C16H14N4O5 (space group P-1)
functional: r2SCAN+rVV10
distance to the convex hull: 323 meV per atom
atomisation energy per atom: 5.03 eV atom⁻¹
mass density: 1.52 g cm⁻³

CsHgScBr6 (space group P312, no. 149)
functional: r2SCAN+rVV10
m_e*: 1.10 m₀

KMn(CN)3 (space group P21/c)
functional: r2SCAN shifted to the HSE06 gap
calculated absorption threshold measured from the band-gap energy: 0.16 eV
E_onset (direct absorption, α = 10/μm): 2.25 eV
direct optical absorption coefficient α at λ = 589 nm: 0.00 per μm
photovoltaic efficiency limit of a 0.5 μm film from direct optical transitions: 16.1 %

Ag10In6Ga (space group P-31m, no. 162)
functional: r²SCAN
ρλ along the worst axis: 19.7 ×10⁻¹⁶ Ω m²

MgAg2Au (space group P4/mmm)
functional: r²SCAN
V_zz at the Mg nucleus: 0.29 ×10²¹ V/m²
Mg-site field-gradient asymmetry parameter: 0.00
magnitude of the Mg quadrupole coupling constant: 1.39 MHz
highest-frequency Mg NQR line: 0.416 MHz
V_zz at the Ag nucleus: -3.36 ×10²¹ V/m²
Ag-site field-gradient asymmetry parameter: 0.67

Ca2Pt3AuGa4 (space group P-4m2, no. 115)
functional: r²SCAN
absorption cross section per unit volume of a small sphere in water from 400 to 700 nm: 29 μm²/μm³
absorption cross section per unit volume of a small sphere in water from 700 to 1350 nm: 3.7 μm²/μm³

K3Ba2PaS6 (space group C2/m, no. 12)
functional: r2SCAN+rVV10
band gap pressure coefficient: 18.0 meV/GPa
calculated ∂E_g/∂(ln V): -0.58 eV
calculated slope of the minimum direct gap vs. ln(V/V_0): -0.57 eV
bulk modulus (K): 32.5 GPa

MnNiPd2 (space group P4/mmm, no. 123)
functional: r²SCAN
fractional change in magnetic moment per fractional change in volume: 0.25
bulk modulus (K): 168 GPa

TlPbMnCl6 (space group P1, no. 1)
functional: r2SCAN+U+rVV10
effective valence band density of states (300 K): 4.6e+20 per cm³
separation of the two highest valence bands in the VBM spin channel: 0.20 eV
E_VBM − E_VBM(opposite spin): 0.21 eV

V3GaN (space group Cmcm, no. 63)
functional: r²SCAN
magnitude of the N quadrupole coupling constant: 0.426 MHz
highest-frequency N NQR line: 0.383 MHz

La4MgIn2 (space group R-3m)
functional: r²SCAN
D(E_F): 0.62 per eV per atom

LaAu6In (space group Pmm2, no. 25)
functional: r²SCAN
real part of the dielectric constant at a wavelength of 633 nm: -14
ε″(633 nm): 14

SrTiNiP2 (space group I-4m2)
functional: r²SCAN
solar-weighted absorptance of an optically thick sample: 60 %
daylight transmittance of a 10 nm film: 31 %
spectral width of the hyperbolic regime: 0.00 eV
avg. Im ε_inter for λ from 800 to 2500 nm: 14

ThIr3B2 (space group P6/mmm, no. 191)
functional: r²SCAN
absorption cross section per unit volume of a small sphere in water from 400 to 700 nm: 14 μm²/μm³
absorption cross section per unit volume of a small sphere in water from 700 to 1350 nm: 3.2 μm²/μm³

Hf2ZrCo (space group Pnma)
functional: r²SCAN
optical reflectivity R at 450 nm: 55 %
optical reflectivity R at 550 nm: 55 %
optical reflectivity R at 633 nm: 56 %
optical reflectivity R at 650 nm: 57 %

Ba3SrTe2O9 (space group P-3m1, no. 164)
functional: r²SCAN
E_f: -2.3 eV atom⁻¹

Ba5LaSe6 (space group C2/m, no. 12)
functional: r2SCAN+rVV10
per-atom electron population of the occupied Ba(5p) states: 6.0
occupied Ba 5p band centre relative to E_F: -14.43 eV
per-atom electron population of the occupied La(5d) states: 1.9
per-atom electron population of the occupied La(4f) states: 0.2
occupied La 4f band centre relative to E_F: -3.26 eV
per-atom electron population of the occupied Se(4p) states: 5.3

Sc2Rh (space group Fddd, no. 70)
functional: r²SCAN
net magnetization: 0.063 T
spin polarization P at the Fermi energy: -7 %

SrNi4P2 (space group R-3m, no. 166)
functional: r²SCAN
total magnetic moment per atom: 0.0 μ_B/atom

CsRbTlCl3 (space group P21/m, no. 11)
functional: r2SCAN+rVV10 shifted to the HSE06 gap
refractive index at 589 nm for light polarized along b: 1.75
index of refraction at 589 nm approximately perpendicular to the bc-plane: 1.77
refractive index n for 589 nm light polarised at 9° to the c axis: 1.78

Ba5IrIn (space group C2/c, no. 15)
functional: r²SCAN
total magnetic moment per atom: 0.0 μ_B/atom

C26H20N2O8 (space group P-1)
functional: r2SCAN+rVV10
elastic tensor component C44: 7.0 GPa
elastic tensor component C55: 16.8 GPa
elastic tensor component C66: 6.8 GPa
elastic tensor component C14: -1.0 GPa
elastic tensor component C15: 11.2 GPa
elastic tensor component C16: -4.5 GPa

K2TlSc3F12 (space group R-3m, no. 166)
functional: r2SCAN shifted to the HSE06 gap
n_∞: 1.48
high-frequency dielectric constant: 2.20
optical constant n at 589 nm: 1.50
long-wavelength birefringence: 0.049
optical anisotropy Δn (589 nm): 0.053
Abbe value: 54

Y6NbO12 (space group R-3)
functional: r²SCAN
hole eff. mass (ab plane): 8.0 m₀
hole effective mass along the c axis: 7.2 m₀